compound, symmetry, system, functional, remark, result
(110) B32 AlLi surface, -, 11.2 Å slab, GGA-PBE, -, mean distance to the closest neighbouring atom 2.726 Å; film thickness measured between the outermost atomic centers 9.367 Å; minimum nearest-neighbour distance 2.666 Å
Al3AsP2O12, C2, -, MACE-MPA-0 (machine-learned potential), -, "Voigt–Reuss–Hill shear modulus 29.68 GPa; Young's modulus (Voigt–Reuss–Hill average) 63.21 GPa; maximum zone-centre vibrational frequency of the computational cell 1179 1/cm; E_mix (ref. AlAsO4 and AlPO4, both P3121) 0.145 meV/atom; Poisson's ratio (Voigt–Reuss–Hill average) 0.065; polycrystalline P-wave velocity 4.904 km s⁻¹"
Al7Ni, P-1, -, GGA-PBEsol, -, DOS within ~0.4 eV of E_F 0.408 states/eV per atom
ordered Hf0.5Ti1.5N, Pmn2_1, -, r²SCAN, -, lattice parameter a 3.084 Å; lattice constant b 10.07 Å; lattice parameter c 5.047 Å
CuPt-ordered GaAlAs2, R3m, "(11-20) surface, 8.0 Å film", revPBE+D3(BJ), doubtful: it includes the strain energy of another functional's geometry, surface formation energy 1.05 J m⁻²
(110) cubic InN surface, -, 14.1 Å slab, HSE, -, ionization potential (IP) 5.75 eV
Ga8PAs6Sb, Pmm2, "neutral P-on-As antisite (site 3 of 3), 32-atom cell, from the pure elements", PET-OMAD-S (machine-learned potential), -, energy of formation -0.10 eV
MoGeSi, I4mm, "(100) surface, 11.4 Å film", PW91, -, DOS within ~0.2 eV of E_F 0.593 states/eV per atom
(110) β-V2Mn2O7 surface, C2/m, 10.2 Å slab, GGA-PBE, -, highest spin moment of any atom 3.912 Bohr magnetons
ordered Sn0.5Ge0.5O2, Pnc2, "neutral Ge_Sn, supercell size: 24 atoms, reference: pure elements", r²SCAN, doubtful: it includes the strain energy of another functional's geometry, energy of formation 0.61 eV
SnSi2Ge3, I-4m2, -, PET-OMAD-S (machine-learned potential), -, heat of formation 0.05 eV per atom
(11-20) ordered In0.5Ga0.5P surface, P3m1, 6.0 Å slab, PET-MAD-S 1.6 (machine-learned potential), -, surface formation energy 0.71 J m⁻²
In3P2As, Imm2, "(010) surface, 18.9 Å film", HSE06@PBE, -, computed minimum direct energy gap 1.189 eV
ordered ZnS0.5Se0.5, P-4m2, "neutral V_S, 32-atom supercell", r²SCAN, -, average outward displacement of the defect's nearest neighbors -0.223 Å; largest displacement magnitude among host-lattice atoms 0.597 Å
Pb2SnCs3Br9, P-3m1, -, r²SCAN, -, heat of formation -1.55 eV per atom
InAlAsSb, R3m, "S substituting for As, 1 in 7", GGA-PBEsol, -, substitution energy 0.21 eV
InGaSbBi, R3m, "neutral Sb vacancy, 28-atom cell, from the pure elements", GGA-PBEsol, -, energy of formation 1.26 eV
MoWSe3Te, P3m1, -, PBE+D3(BJ), -, lattice parameter a 3.328 Å; lattice parameter c 25.93 Å
LiAuAsCl, Pmmn, "(010) surface, 7.1 Å film", SevenNet-l3i5 (machine-learned potential), -, surface formation energy 0.32 J m⁻²
zincblende GaAs, -, "Pb_Ga, sublattice concentration 1/16", GGA-PBE, doubtful, substitution energy 1.59 eV
Li2PdAl, F-43m, "(110) surface, 8.6 Å film", GGA-PBE, -, E_vac − E_F 3.92 eV
SnPbSr4Ba2O2, P-4m2, -, PBE+D3, -, "E_mix (ref. Sr6PbSnO2 and Ba6PbSnO2, both P4/mmm) 26.82 meV/atom"
Mo2SSeTe2, P3m1, "neutral V_Te (site 4 of 4), supercell size: 36 atoms, reference: pure elements", LDA, doubtful: it includes the strain energy of another functional's geometry, energy of formation 2.46 eV
(001) ZnMg2O3 surface, Immm, 18.1 Å slab, SevenNet-0 (machine-learned potential), -, surface formation energy 1.97 J m⁻²